DFT results

We ran r²SCAN on Mg6RuZn12 [R-3] and found that its states at the Fermi level is 0.29 per eV per atom.
We ran r²SCAN on the 121Sb Mössbauer effect in V3CSb [Cmcm] and found that its isomer shift against InSb (Sb) is 1.85 mm/s, its quadrupole coupling (Sb) is -7.92 mm/s, its field gradient Vzz (Sb) is 18.1 ×10²¹ V/m² and its field gradient's asymmetry (Sb) is 0.46.
When InGa4Sn [P6/mmm] is calculated with r²SCAN, the field gradient Vzz (In) is 1.75 ×10²¹ V/m², the field gradient's asymmetry (In) is 0.00, the quadrupole coupling size (In) is 32.6 MHz, the highest NQR line (In) is 5.43 MHz, the field gradient Vzz (Ga) is 9.19 ×10²¹ V/m² and the field gradient's asymmetry (Ga) is 0.00.
We ran r²SCAN on Ba3Cu2In9 [Immm] and found that its states at the Fermi level per eV per atom of its element (Ba 5d) is 0.53, its states at the Fermi level per eV per atom of its element (Cu 3d) is 0.080, its states at the Fermi level per eV per atom of its element (In 5s) is 0.070 and its states at the Fermi level per eV per atom of its element (In 5p) is 0.29.
When CuRhF6 [R-3] is calculated with r²SCAN, the gap slope with pressure is 9.7 meV/GPa, the theoretical gap slope with log volume is -0.50 eV, the theoretical least direct gap slope with log volume is -0.50 eV, the log moment slope with log volume is 0.03 and the hydrostatic bulk modulus is 50.9 GPa.
When Zr2TeSe2 [Immm] is calculated with r2SCAN+rVV10, the bulk modulus is 66 GPa.
We ran r2SCAN+rVV10 on C6H11I3N2 [P-1] and found that its mean Bader charge (C) is 0.42 e, its mean Bader charge (H) is 0.08 e, its mean Bader charge (N) is -1.34 e and its mean Bader charge (I) is -0.25 e.
When Sc6RhCu5 [Cmmm] is calculated with r²SCAN, the plasma frequency is 4.50 eV, the rms Fermi velocity is 4.39 ×10⁵ m/s, the resistivity times mean free path is 11.3 ×10⁻¹⁶ Ω m², the lowest plasma frequency is 4.20 eV, the highest plasma frequency is 4.91 eV and the resistivity times mean free path along best axis is 9.78 ×10⁻¹⁶ Ω m².
We ran r²SCAN on VCoPt2 [P4/mmm] and found that its shear modulus is 126 GPa, its Young's modulus is 318 GPa, its Poisson ratio is 0.26, its density is 15.1 g/cm³, its hydrostatic bulk modulus is 218 GPa and its universal anisotropy index is 0.57.
When V6MnGa [Amm2] is calculated with r²SCAN, the states at the Fermi level is 0.92 per eV per atom.
When Zr3C2 [P-3m1] is calculated with r²SCAN, the wavelength (dip in reflectance) is 490 nm and the reflectance (dip in reflectance) is 38 %.
We ran r²SCAN on Ba2Zn4InSi3 [P-4m2] and found that its permittivity at 633 nm (ε1) is 8.5 and its permittivity at 633 nm (ε2) is 19.